First-principles data

HSE06 on r2SCAN geometries predicts that an O atom (bonded to 1 In, 1 Ga and 2 Zn; 3.16 Å from the defect) at an O vacancy holding two H (charge +2; as one H on metal and a hydroxyl; the missing O was bonded to 1 In and 3 Zn; nearest metals Zn at 1.7 Å, Zn at 2.2 Å, Zn at 2.2 Å, In at 2.5 Å and Zn at 3.0 Å) in amorphous In-Ga-Zn oxide (In:Ga:Zn = 2:1:3) (remark: such values missed their lab check; a learned potential made the glass) has a ¹⁷O C_Q of 2.19 MHz.
r2SCAN with semicore states gives an O atom (bonded to 3 In and 1 Zn at 1.91 to 2.41 Å) in InGaZnO$_4$ in a low-density amorphous state at 5.24 g/cm³ (defect-free, quenched sample 3) (remark: such values missed their lab check; a learned potential made the glass) a ¹⁷O C_Q of 2.58 MHz.
HSE06 on r2SCAN geometries gives an O atom (bonded to 3 In and 1 Zn; 3.43 Å from the defect) at interstitial H (charge -1; as a hydroxyl; nearest metals Zn at 2.6 Å, In at 2.8 Å, In at 2.9 Å, In at 3.1 Å and In at 3.1 Å) in amorphous indium gallium zinc oxide with an atomic ratio of In:Ga:Zn = 5:1:3 (remark: such values missed their lab check; a learned potential made the glass; metals trap two of the electrons, and in HSE06 such forms are almost never as stable as charge +1; includes a lasting rearrangement of the glass) a ¹⁷O C_Q of -2.39 MHz.
r2SCAN gives an O atom (bonded to 2 In and 2 Ga at 1.88 to 2.58 Å) in amorphous indium gallium zinc oxide with an atomic ratio of In:Ga:Zn = 3:1:2 (defect-free, quenched sample 7) (remark: such values missed their lab check; a learned potential made the glass) a ¹⁷O C_Q of 3.67 MHz and an EFG asymmetry parameter η of 0.38.
HSE06 on r2SCAN geometries gives an O atom (bonded to 4 In; 3.72 Å from the defect) at interstitial H (charge +1; as a hydroxyl; nearest metals In at 2.6 Å, In at 2.7 Å, In at 2.7 Å, In at 2.8 Å and In at 3.0 Å) in amorphous In-Zn oxide (In:Zn = 5:1) (remark: such values missed their lab check; a learned potential made the glass) a ¹⁷O C_Q of -1.34 MHz.
HSE06 on r2SCAN geometries gives an O atom (bonded to 2 In and 2 Ga; 3.73 Å from the defect) at an O vacancy (charge +2; the missing O was bonded to 1 In and 2 Ga; nearest metals Ga at 2.1 Å, In at 2.3 Å, Ga at 2.8 Å, In at 3.4 Å and Ga at 3.4 Å) in amorphous In-Ga oxide (In:Ga = 3:1) (remark: such values missed their lab check; a learned potential made the glass; includes a lasting rearrangement of the glass; the sign means little, as η is near 1) a ¹⁷O C_Q of 2.23 MHz.
LAK on r2SCAN geometries gives an O atom (bonded to 1 In and 2 Ga at 1.80 to 2.12 Å) in amorphous indium gallium zinc oxide with an atomic ratio of In:Ga:Zn = 3:1:1 (defect-free, quenched sample 1) (remark: such values missed their lab check; a learned potential made the glass) a ¹⁷O C_Q of 5.26 MHz.
HSE06 on r2SCAN geometries predicts that an O atom (bonded to 2 In, 1 Ga and 1 Zn; 3.67 Å from the defect) at interstitial H (charge -1; as a hydroxyl; nearest metals Zn at 2.5 Å, Zn at 2.5 Å, In at 2.6 Å, In at 2.9 Å and In at 3.0 Å) in amorphous indium gallium zinc oxide with an atomic ratio of In:Ga:Zn = 4:2:3 (remark: such values missed their lab check; a learned potential made the glass; it may ionize in a larger cell; metals trap two of the electrons, and in HSE06 such forms are almost never as stable as charge +1) has a ¹⁷O C_Q of 2.28 MHz.
HSE06 on r2SCAN geometries gives an O atom (bonded to 2 Ga and 1 Zn; 3.67 Å from the defect) at interstitial H (charge -1; as a hydroxyl; nearest metals Ga at 2.3 Å, Zn at 2.5 Å, Ga at 2.8 Å, Zn at 2.8 Å and Ga at 2.9 Å) in amorphous indium gallium zinc oxide with an atomic ratio of In:Ga:Zn = 1:3:2 (remark: such values missed their lab check; a learned potential made the glass; metals trap two of the electrons, and in HSE06 such forms are almost never as stable as charge +1) a ¹⁷O C_Q of 4.86 MHz.
r2SCAN predicts that an O atom (bonded to 2 In, 1 Ga and 1 Zn at 1.88 to 2.31 Å) in amorphous indium gallium zinc oxide with an atomic ratio of In:Ga:Zn = 2:1:1 (defect-free, quenched sample 6) (remark: such values missed their lab check; a learned potential made the glass) has a ¹⁷O C_Q of 2.60 MHz and an EFG asymmetry parameter η of 0.83.
r2SCAN predicts that an O atom (neighbours Ga at 1.83 Å (which has 4 O), Ga at 1.86 Å (3 O), Zn at 1.93 Å (4 O); 2.71 Å from the defect) at an O vacancy (charge 0; the missing O was bonded to 3 In and 1 Ga; nearest metals Ga at 1.8 Å, In at 2.0 Å, In at 2.4 Å, In at 2.5 Å and Ga at 3.5 Å) in amorphous indium gallium zinc oxide with an atomic ratio of In:Ga:Zn = 2:1:2 (remark: such values missed their lab check; a learned potential made the glass) has a ¹⁷O C_Q of 4.03 MHz and an EFG asymmetry parameter η of 0.40.
LAK on r2SCAN geometries gives an O atom (bonded to 3 In and 1 Zn; 2.84 Å from the defect) at interstitial H (charge -1; as a hydroxyl; nearest metals In at 2.6 Å, Ga at 2.7 Å, In at 2.7 Å, In at 3.1 Å and Zn at 3.2 Å) in amorphous indium gallium zinc oxide with an atomic ratio of In:Ga:Zn = 10:1:1 (remark: such values missed their lab check; a learned potential made the glass; metals trap two of the electrons, and in HSE06 such forms are almost never as stable as charge +1; includes a lasting rearrangement of the glass) a ¹⁷O C_Q of -2.10 MHz.
r2SCAN predicts that an O atom (bonded to 3 Zn at 1.90 to 1.94 Å) in amorphous In-Ga-Zn oxide (In:Ga:Zn = 1:1:2) (defect-free, quenched sample 2) (remark: such values missed their lab check; a learned potential made the glass) has a ¹⁷O C_Q of 3.85 MHz and an EFG asymmetry parameter η of 0.40.
LAK on r2SCAN geometries predicts that an O atom (bonded to 1 In and 2 Ga; to 2 In and 2 Ga without the defect; 2.13 Å from the defect) at an O vacancy (charge +2; the missing O was bonded to 2 In and 1 Ga; nearest metals In at 2.2 Å, Ga at 2.3 Å, In at 2.6 Å, In at 3.0 Å and Ga at 3.4 Å) in amorphous indium gallium zinc oxide with an atomic ratio of In:Ga:Zn = 3:2:1 (remark: such values missed their lab check; a learned potential made the glass) has a ¹⁷O C_Q of 4.49 MHz.
r2SCAN gives an O atom (bonded to 3 In; 2.77 Å from the defect) at an O vacancy holding one H (charge -1; as H on metal; the missing O was bonded to 3 In and 1 Zn; nearest metals Ga at 1.7 Å, In at 1.7 Å, In at 2.5 Å, In at 2.9 Å and Zn at 3.2 Å) in amorphous indium gallium zinc oxide with an atomic ratio of In:Ga:Zn = 4:1:1 (remark: such values missed their lab check; a learned potential made the glass; metals trap two of the electrons, and in HSE06 such forms are almost never as stable as charge +1; the sign means little, as η is near 1) a ¹⁷O C_Q of 3.19 MHz and an EFG asymmetry parameter η of 0.99.
HSE06 on r2SCAN geometries gives an O atom (bonded to 3 In and 1 Ga at 2.02 to 2.20 Å) in amorphous indium gallium zinc oxide with an atomic ratio of In:Ga:Zn = 2:2:1 (defect-free, quenched sample 5) (remark: such values missed their lab check; a learned potential made the glass) a ¹⁷O C_Q of -2.68 MHz.
LAK on r2SCAN geometries predicts that an O atom (bonded to 3 In and 1 Ga; 3.44 Å from the defect) at interstitial H (charge -1; as H on metal; nearest metals Ga at 1.8 Å, In at 1.9 Å, In at 2.7 Å, Ga at 2.9 Å and Ga at 3.4 Å) in indium gallium oxide (amorphous, 1 In per 2 Ga) (remark: such values missed their lab check; a learned potential made the glass; usually not the lowest form at this charge) has a ¹⁷O C_Q of 1.55 MHz.
r2SCAN predicts that an O atom (bonded to 3 Ga; 3.16 Å from the defect) at an O vacancy holding one H (charge -1; as H on metal; the missing O was bonded to 3 Ga; nearest metals Ga at 1.8 Å, Ga at 1.9 Å, Ga at 2.2 Å, Ga at 3.3 Å and Ga at 3.9 Å) in amorphous In-Ga oxide (In:Ga = 1:5) (remark: such values missed their lab check; a learned potential made the glass; metals trap two of the electrons, and in HSE06 such forms are almost never as stable as charge +1) has a ¹⁷O C_Q of -4.53 MHz and an EFG asymmetry parameter η of 0.33.
LAK on r2SCAN geometries predicts that an O atom (bonded to 1 In and 2 Ga at 1.84 to 2.21 Å) in amorphous In-Ga-Zn oxide (In:Ga:Zn = 2:3:1) (defect-free, quenched sample 2) (remark: such values missed their lab check; a learned potential made the glass) has a ¹⁷O C_Q of 4.47 MHz.
LAK on r2SCAN geometries predicts that an O atom (bonded to 3 In and 1 Zn; 3.94 Å from the defect) at an O vacancy (charge +2; the missing O was bonded to 4 In; nearest metals In at 1.8 Å, In at 2.2 Å, In at 2.2 Å, In at 2.8 Å and In at 3.6 Å) in amorphous indium gallium zinc oxide with an atomic ratio of In:Ga:Zn = 5:1:6 (remark: such values missed their lab check; a learned potential made the glass; includes a lasting rearrangement of the glass; the sign means little, as η is near 1) has a ¹⁷O C_Q of -0.92 MHz.
LAK on r2SCAN geometries predicts that an O atom (bonded to 1 Ga and 2 Zn at 1.83 to 2.00 Å) in gallium zinc oxide (amorphous, 1 Ga per 2 Zn) (defect-free, quenched sample 2) (remark: such values missed their lab check; a learned potential made the glass) has a ¹⁷O C_Q of 4.76 MHz.
r2SCAN gives an O atom (bonded to 3 Zn; to 4 Zn without the defect; 2.97 Å from the defect) at an O vacancy holding one H (charge +1; as H on metal; the missing O was bonded to 1 Ga and 3 Zn; nearest metals Ga at 1.7 Å, Zn at 1.9 Å, Zn at 2.5 Å, Zn at 2.6 Å and Zn at 3.2 Å) in amorphous indium gallium zinc oxide with an atomic ratio of In:Ga:Zn = 1:1:4 (remark: such values missed their lab check; a learned potential made the glass; includes a lasting rearrangement of the glass) a ¹⁷O C_Q of 4.13 MHz and an EFG asymmetry parameter η of 0.32.
LAK on r2SCAN geometries gives an O atom (bonded to 1 In and 2 Ga; 3.60 Å from the defect) at interstitial H (charge +1; as a hydroxyl; nearest metals Ga at 2.5 Å, Ga at 2.7 Å, In at 2.7 Å, In at 2.7 Å and Ga at 2.8 Å) in indium gallium oxide (amorphous, 1 In per 1 Ga) (remark: such values missed their lab check; a learned potential made the glass) a ¹⁷O C_Q of 4.96 MHz.
r2SCAN predicts that an O atom (bonded to 1 In and 2 Ga; 2.78 Å from the defect) at interstitial H (charge +1; as a hydroxyl; nearest metals Zn at 2.3 Å, Ga at 2.5 Å, In at 2.7 Å, Zn at 2.8 Å and Ga at 3.0 Å) in amorphous indium gallium zinc oxide with an atomic ratio of In:Ga:Zn = 1:2:1 (remark: such values missed their lab check; a learned potential made the glass; includes a lasting rearrangement of the glass) has a ¹⁷O C_Q of 4.68 MHz and an EFG asymmetry parameter η of 0.33.